[hybrid DFT (HSE06)] tetragonal Sn2InK (I-42d): calculated bandgap = 0.5 eV
[hybrid DFT (HSE06)] monoclinic HgNaRbCl4 (P21): calculated bandgap = 3.8 eV
[r2SCAN+rVV10] NdTe3 (Cmcm) (remark: 4f levels left out): calculated bandgap = 0.0 eV
[DFT (r2SCAN)] orthorhombic AuLaAs2 (Amm2): calculated bandgap = 0.0 eV
[DFT (r2SCAN)] monoclinic FeCaSiN3 (Cc): calculated bandgap = 1.6 eV
[hybrid DFT (HSE06)] trigonal Pt3Th3Sb4 (P3m1): calculated bandgap = 0.0 eV
[DFT (r2SCAN)] WNiIr2 (P4/mmm): calculated bandgap = 0.0 eV
[r2SCAN+rVV10] Y3BiO4Br4 (P4mm): calculated bandgap = 3.8 eV